Calculated properties

We ran rev-vdW-DF2 on an ordered monolayer of the thiol C12H26S (R-SH → RS* + H*, R = dodecyl, H* on a surface anion) on pristine m-HfO2(-111) (remark: this kind of calculation missed its lab check; at one density or more, protons moved, so the layer isn't quite the equation's product) and found that its optimal packing density in terms of energy per molecule, comparing 2.29 and 4.58 is 2.29 molecules/nm².

When an ordered monolayer of the thiol C11H25NS (R-SH → RS* + ½ H2, R = 11-aminoundecyl) on bare Ru(0001) substrate is calculated with BEEF-vdW on rev-vdW-DF2 geometries (remark: this kind of calculation missed its lab check), the most stable coverage by energy per molecule (among 3.97, 4.54 and 5.29) is 5.29 molecules/nm².

We ran optB88-vdW on rev-vdW-DF2 geometries on an ordered monolayer of the thiol C11H24S (R-SH → RS* + ½ H2, R = undecyl) on bare Cu(100) substrate (remark: this kind of calculation missed its lab check; without the metal adatoms that real thiolates bind) and found that its most stable coverage by energy per molecule (among 3.94, 4.51 and 5.26) is 5.26 molecules/nm².

When an ordered monolayer of the thiol C12H10S (R-SH → RS* + H*, R = biphenyl-4-yl, H* on a surface anion) on bare anatase TiO2(101) is calculated with rev-vdW-DF2 (remark: this kind of calculation missed its lab check; at one density or more, protons moved, so the layer isn't quite the equation's product), the most stable coverage by energy per molecule (among 2.58, 3.45 and 5.17) is 2.58 molecules/nm².